LAK on r2SCAN geometries gives an O atom (bonded to 2 In, 1 Ga and 1 Zn; 3.74 Å from the defect) at an O vacancy holding one H (charge -1; as H on metal; the missing O was bonded to 1 In, 1 Ga and 2 Zn; nearest metals Zn at 1.7 Å, Zn at 1.8 Å, Ga at 1.8 Å, In at 2.6 Å and Zn at 3.3 Å) in a-InGaZnO4 (cooling rate 270 K/ps) (remark: such values missed their lab check; a learned potential made the glass; it may ionize in a larger cell; metals trap two of the electrons, and in HSE06 such forms are almost never as stable as charge +1) a ¹⁷O quadrupole coupling C_Q (eQV_zz/h) of 2.70 MHz.